First-principles data

When LaIrSn2 (space group Cmcm) is calculated with DFT (r2SCAN), the average volume per atom is 25.1 A^3/atom.

When SrRh4Sb2 (space group P4_2/mnm, No. 136) is calculated with DFT (r2SCAN), the shear modulus is 55.9 GPa, the Young's modulus is 148 GPa, the Poisson ratio (ν) is 0.32, the mass density is 9.29 g/cm3, the inverse volume compressibility is 139 GPa and the elastic anisotropy (universal index) is 0.77.